{"formula": "pyrochlore lutetium stannate", "xc": "PBEsol", "absorption edge at α = 10 μm⁻¹ [eV]": 4.314, "power reflection coefficient at 589 nm [%]": 14.29, "real part of the complex refractive index at 589 nm": 2.216, "k at 589 nm": 0.000, "real part of the complex refractive index at 193 nm": 2.855, "k at 193 nm": 1.087}
{"formula": "LaRhAl5", "sg": "P4/mmm", "case": "Hg substituting for Al (3-fold site), 1 in 20", "xc": "mBEEF", "density of states N(E) averaged over approximately EF ± 0.4 eV [states/eV per atom]": 0.295}
{"formula": "aluminum vanadate (AlVO4)", "sg": "F-43m", "case": "S dopant on an O site, sublattice concentration 1/16", "xc": "HSE06", "calculated maximum gap around the Fermi energy [eV]": 3.723, "calculated energy separation between the highest filled and lowest empty states [eV]": 3.723}
{"formula": "CuSO3", "sg": "C2/m", "xc": "HISS", "calculated energy separation between the highest filled and lowest empty states [eV]": 3.656, "largest local spin magnetic moment μ_spin [μB]": 0.768}
{"formula": "Sc2Ga2Al", "sg": "P4/mbm", "case": "neutral vacancy on the Al sublattice, supercell size: 30 atoms", "xc": "r2SCAN", "density of states N(E) averaged over approximately EF ± 0.4 eV [states/eV per atom]": 0.478}
{"formula": "Y2Rh2Zn", "sg": "Immm", "case": "(100) surface, 10.2 Å thick film", "xc": "r²SCAN+D3(BJ)", "calculated VBM–CBM gap [eV]": 0.00}
{"formula": "BeCd2O3", "sg": "Cmc21", "case": "(110) surface, 5.0 Å film", "xc": "HSE06", "calculated lowest direct bandgap [eV]": 2.794}
{"formula": "MnZn2N3", "sg": "Cmc21", "case": "(100) surface, 9.4 Å film", "xc": "r2SCAN", "remark": "not the ground state", "surface energy [J m-2]": 1.18}
{"formula": "β1-potassium hexafluorouranate(IV)", "xc": "HSE06", "largest local spin magnetic moment μ_spin [μB]": 1.697}
{"formula": "La3AlGa4SnO14", "sg": "P3", "xc": "HSE06", "formation energy referenced to the P321 phases of La3Ga5SnO14 and La3Al5SnO14 [meV per atom]": -1.382}
{"formula": "Hf2WTiC4", "sg": "R3m", "case": "P substituting for C (next to 3 Hf and 3 W), 1 in 16", "xc": "HSE06", "density of states N(E) averaged over approximately EF ± 0.4 eV [states/eV per atom]": 0.143}
{"formula": "antimony sulfoiodide (SbSI)", "sg": "C2/m", "case": "Br dopant on an I site, sublattice concentration 1/12", "xc": "LDA", "remark": "doubtful: it includes the strain energy of another functional's geometry", "ΔE_sub [eV]": -0.22}